Calculated properties

With r²SCAN, we obtain for monoclinic O6 Th1 Ti2 (C2/c) an elastic constant C11 of 259 GPa, an elastic constant C12 of 107 GPa, an elastic constant C13 of 139 GPa, an elastic constant C22 of 275 GPa, an elastic constant C23 of 161 GPa and an elastic constant C33 of 291 GPa.

With r²SCAN, we obtain for orthorhombic La2 Mg1 Zn2 (Cmmm) a net magnetization of 0.096 T and a spin polarization ratio at the Fermi level of 15 %.

Calculations on monoclinic Cu8 Ga1 Zn2 (C2/m) with r²SCAN yield an elastic constant C46 of 1.8 GPa.

With r²SCAN, we obtain for MgTaB4 (Immm) a zz component of the Mg electric-field-gradient tensor in its principal axis system of 0.75 ×10²¹ V/m², an asymmetry parameter η of the Mg EFG tensor of 0.05, a magnitude of e²qQ/h at the Mg site of 3.62 MHz, a highest Mg NQR frequency of 1.09 MHz, a zz component of the Ta electric-field-gradient tensor in its principal axis system of -7.49 ×10²¹ V/m² and an asymmetry parameter η of the Ta EFG tensor of 0.02.